Simulation summary

pristine copper (111) substrate, surface Cu atom (bonded to 9 Cu, and to Ti of the adsorbate; level with the adsorbate-free surface's top heavy atom; Cu-Cu 2.46 to 2.54 Å, Cu-adsorbate Ti 2.61 Å; one of 2 alike) beside the adsorbed product of the step Ti(NMe2)3* → Ti(NMe2)2* + NMe2* (earlier: Ti(NMe2)4 dissociates at its bond to NMe2), coverage 1.14 per nm² by RPBE ΔSCF on r²SCAN+rVV10 geometries (remark: its lab check passed, but had no case like this; the product may have lower forms) -> Cu 2p3/2 BE (vs. EF, one-point calibration to experiment) 932.81 eV, Cu 2p3/2 binding energy shift relative to the substrate peak 0.00 eV